Calculated properties

Within r2SCAN, a Zn atom (bonded to 5 O at 2.01 to 2.25 Å) in amorphous In-Ga-Zn oxide (In:Ga:Zn = 5:1:3) (defect-free, quenched sample 3) (remark: such values missed their lab check; a learned potential made the glass) is found to have a quadrupole coupling C_Q of ⁶⁷Zn of -10.3 MHz and a field-gradient asymmetry η of 0.44.
Within PBEsol on rescaled r2SCAN geometries, a free-standing [111] nanowire (d = 1.49 nm) of NiAl (space group Pm-3m, No. 221) (74 atoms per unit cell, composition Al37Ni37) is found to have a density of states at the Fermi level of 0.541 states/(eV atom).